Computed values

Within DD-r2SCANH with spin-orbit coupling, ZnGa2GeP4 [I-4, no. 82] is found to have an Eg^dir − Eg (DD-r2SCANH) of 0.20 eV.
Within DD-r2SCANH with spin-orbit coupling, SnBrF [P2_12_12_1, no. 19] is found to have an Eg^dir − Eg (DD-r2SCANH) of 0.06 eV.
Within DD-r2SCANH with spin-orbit coupling, LaPaO4 [I4_1/amd, no. 141] is found to have an Eg^dir − Eg (DD-r2SCANH) of 0.04 eV.
AgCuHgZnBr6 [P2, no. 3] was studied in DD-r2SCANH with spin-orbit coupling, where its Eg^dir − Eg (DD-r2SCANH) equals 0.00 eV.
Within DD-r2SCANH with spin-orbit coupling, spinel ZnGa2O4 [Fd-3m] is found to have an Eg^dir − Eg (DD-r2SCANH) of 0.19 eV.
Within DD-r2SCANH with spin-orbit coupling, Tl2Sn2TeS4 [C2/c, no. 15] is found to have an Eg^dir − Eg (DD-r2SCANH) of 0.25 eV.
Fr4SF2 [Cmmm, no. 65] was studied in DD-r2SCANH with spin-orbit coupling, where its Eg^dir − Eg (DD-r2SCANH) equals 0.22 eV.
Within DD-r2SCANH, LiScO2 (lithium scandate) [I4_1/amd, no. 141] is found to have an Eg^dir − Eg (DD-r2SCANH) of 0.02 eV.
Within DD-r2SCANH with spin-orbit coupling, Hf(CN2)2 (hafnium carbodiimide) [Pbcn, no. 60] is found to have an Eg^dir − Eg (DD-r2SCANH) of 0.00 eV.
Mg2Ti3O8 [Pmn2_1, no. 31] was studied in DD-r2SCANH, where its Eg^dir − Eg (DD-r2SCANH) equals 0.26 eV.
BiAl2Te4 [P4/nnc, no. 126] was studied in DD-r2SCANH with spin-orbit coupling, where its Eg^dir − Eg (DD-r2SCANH) equals 0.17 eV.
Within DD-r2SCANH with spin-orbit coupling, ZnInAl2As3Se [R3m, no. 160] is found to have an Eg^dir − Eg (DD-r2SCANH) of 0.00 eV.
AgGaAl2Sb2Te2 [P-4m2, no. 115] was studied in DD-r2SCANH with spin-orbit coupling, where its Eg^dir − Eg (DD-r2SCANH) equals 0.00 eV.
TaO(PO4) (tantalum oxyphosphate) [P4/n, no. 85] was studied in DD-r2SCANH with spin-orbit coupling, where its Eg^dir − Eg (DD-r2SCANH) equals 0.52 eV.
LiGaGeSe4 [I-4, no. 82] was studied in DD-r2SCANH with spin-orbit coupling, where its Eg^dir − Eg (DD-r2SCANH) equals 0.29 eV.
Within DD-r2SCANH with spin-orbit coupling, BeTa2O6 [P4_2/mnm, no. 136] is found to have an Eg^dir − Eg (DD-r2SCANH) of 0.00 eV.
Within DD-r2SCANH, CaNiCo2O6 [P-31m, no. 162] is found to have an Eg^dir − Eg (DD-r2SCANH) of 0.05 eV.
Ag4CuI5 [P4/n, no. 85] was studied in DD-r2SCANH with spin-orbit coupling, where its Eg^dir − Eg (DD-r2SCANH) equals 0.00 eV.
BeP2 (beryllium diphosphide) [I4_1/a, no. 88] was studied in DD-r2SCANH, where its Eg^dir − Eg (DD-r2SCANH) equals 0.23 eV.
Cs3TlHf2O6 [Ama2, no. 40] was studied in DD-r2SCANH with spin-orbit coupling, where its Eg^dir − Eg (DD-r2SCANH) equals 0.00 eV.
Within DD-r2SCANH with spin-orbit coupling, Na4ZnO3 [Cc, no. 9] is found to have an Eg^dir − Eg (DD-r2SCANH) of 0.00 eV.
marcasite-type FeSe2 [Pnnm] was studied in DD-r2SCANH with spin-orbit coupling, where its Eg^dir − Eg (DD-r2SCANH) equals 0.46 eV.
CsRbMgGeTe4 [C2] was studied in DD-r2SCANH with spin-orbit coupling, where its Eg^dir − Eg (DD-r2SCANH) equals 0.24 eV.
Within DD-r2SCANH with spin-orbit coupling, K2Se3 [Aea2] is found to have an Eg^dir − Eg (DD-r2SCANH) of 0.00 eV.